Computed values

crystal  symmetry  system  theory  remark  result
ScSi2NbO8  I-4m2, No. 119  In_Si (site 2 of 2), 1 in every 6 substituted  optB88-vdW  doubtful: it includes the strain energy of another functional's geometry  energy of substitution 7.7 eV
CsCNS  Pnma  Al substituting for C, 1 in 8  r²SCAN+D3(BJ)  -  total magnetization of the cell 1 μB; largest atomic spin magnetic moment 0.572 μB